Within r²SCAN+rVV10, Bi₆Hf₉Te₁₆ (space group P3) is found to have a formation energy of -0.72 eV/atom.